Computed values

The hydrogen-aluminum pair (H$_{\mathrm{i}}$–Al$_{\mathrm{Mg}}$) in rock-salt magnesium oxide (charge +1, spin 1/2, about Cs symmetry, nucleus: Mg with 1 H at 1.87 Å and 6 O at 2.07 to 2.20 Å, 1.87 Å from the atom with the most spin, mean of 2 alike) was studied in HSE06 hybrid DFT (remark: this charge is never the stable one; the isotropic part lacks core polarization), where its smallest-magnitude principal value of the ²⁵Mg hyperfine tensor equals 0.63 MHz, its ²⁵Mg A-tensor eigenvalue ranked second by absolute value equals 2.85 MHz and its ²⁵Mg HFC principal component A$_{ii}$ (largest in magnitude) equals 2.86 MHz.